First-principles data

Task: estimate the rMS-RPBEl result for a (1 0 0)-oriented Mg2Rh2Al surface (P4/mbm) (12.6 Å film).
Answer: electronic DOS in a window of about ±0.2 eV centered on the Fermi energy 0.406 states/eV per atom

Q: What does hybrid DFT (HSE06) give for the (10-10) surface of LaAgAl4Ge2 (R-3m) (4.9 Å film)?
A: The computed band gap E_g is 0.00 eV.

Task: estimate the DFT-PBEsol result for Au7AgSn2Sb2 (C2/m).
Answer: electronic DOS in a window of about ±0.4 eV centered on the Fermi energy 0.401 states/eV per atom

Q: What does DFT-PBEsol give for a neutral Mg interstitial in Mg3AuN (Pm-3m) (40-atom cell) (remark: doubtful)?
A: The electronic DOS in a window of about ±0.4 eV centered on the Fermi energy is 0.300 states/eV per atom.

Task: estimate the DFT-PBEsol result for the neutral O vacancy (site 4 of 10) in K2Cr3O10 (P21/c) (60-atom cell).
Answer: net μ_spin per cell 2 Bohr magnetons and largest local magnetic moment (spin contribution) 0.700 Bohr magnetons

Task: estimate the hybrid DFT (HSE06) result for a (11-20)-oriented YScSe2 surface (R3m) (9.6 Å film).
Answer: computed band gap E_g 0.00 eV

Q: What does MACE-MPA-0 (machine-learned potential) give for ScRu2Ga2 (P4/mbm)?
A: The lowest optical-branch frequency at the BZ center (negative for an imaginary mode) is 18.59 cm-1.

Q: What does r2SCAN+D3(BJ)-ATM give for a (11-20)-oriented Ti3InS6 surface (R-3) (5.8 Å film)?
A: The workfunction is 4.62 eV.

Q: What does GAM give for the (11-20) surface of ScZrSnC (P63mc) (8.3 Å film) (remark: doubtful: it includes the strain energy of another functional's geometry)?
A: The surface energy per unit area is 1.83 J/m².

Q: What does DFT-PBEsol give for a (1 0 0)-oriented Y4Ru3Ni surface (I4/mmm) (4.7 Å film)?
A: The workfunction is 2.93 eV.

Task: estimate the DFT (r2SCAN) result for a (1 0 1)-oriented WGe2 surface (I4/mmm) (6.1 Å film).
Answer: average distance from each atom to its closest neighbor 2.637 Å, height difference between the highest and lowest nuclei in the film 5.072 Å and min. internuclear distance 2.618 Å

Q: What does DFT (LDA) give for a (11-20)-oriented K2Na2HgAs2 surface (R-3m) (10.6 Å film) (remark: doubtful: it includes the strain energy of another functional's geometry)?
A: The surface energy per unit area is 0.30 J/m².

Q: What does hybrid DFT (HSE06) give for Ba4Pd2TeS (Imma)?
A: The theoretical density is 5.130 g/cc, the average distance from each atom to its closest neighbor is 3.312 Å, the a-axis lattice constant is 9.419 Å, the b is 13.37 Å, the lattice constant c is 9.480 Å and the mean nearest-neighbour (NN) distance of sulfur for a coordination number of 6 is 3.294 Å.

Task: estimate the DFT-PBEsol result for a (0 1 0)-oriented BaAg5Zn2 surface (Immm) (7.6 Å film).
Answer: workfunction 3.71 eV

Task: estimate the optB88-vdW result for Sc4RhGa3 (P4/mmm).
Answer: electronic DOS in a window of about ±0.2 eV centered on the Fermi energy 0.532 states/eV per atom

Task: estimate the HSE06+D3(BJ) result for the neutral Bi vacancy (site 4 of 4) in BiI (P-1) (32-atom cell, Bi-rich) (remark: doubtful: it includes the strain energy of another functional's geometry).
Answer: formation enthalpy 1.61 eV

Task: estimate the DFT-PBEsol result for the neutral Rb vacancy (site 3 of 3) in Rb3BiF6 (R3) (30-atom cell).
Answer: net μ_spin per cell 1 Bohr magnetons and largest local magnetic moment (spin contribution) 0.167 Bohr magnetons

Q: What does DFT (r2SCAN) give for the (110) surface of Ti3Cu (P4/mmm) (4.0 Å film)?
A: The workfunction is 4.09 eV.

Task: estimate the hybrid DFT (HSE06) result for the neutral Sn vacancy (site 5 of 5) in Sn5Ge9Si2 (Cm) (48-atom cell, from the pure elements) (remark: doubtful: it includes the strain energy of another functional's geometry).
Answer: formation enthalpy 2.71 eV

Task: estimate the DFT (r2SCAN) result for a Pb-for-B substitution (4-fold site) in MgB4 (Pnma) (1 in 32).
Answer: computed energy gap between occupied and unoccupied states 0.000 eV

Task: estimate the HSE12 result for Ti2V3Fe (R-3m).
Answer: B_0 202 GPa

Q: What does revTPSS give for LaBiIn2O6 (Pmn21) (remark: doubtful: it includes the strain energy of another functional's geometry)?
A: The E_mix (ref. LaInO3 and BiInO3, both Pnma) is 2.948 meV atom⁻¹.

Task: estimate the TM result for NbMo2Se6 (Cm).
Answer: electronic DOS in a window of about ±0.4 eV centered on the Fermi energy 0.400 states/eV per atom

Task: estimate the SevenNet-0 (machine-learned potential) result for a N-for-C substitution in Ta3ZnC2 (P63/mmc) (1 in 16).
Answer: energy of substitution -0.74 eV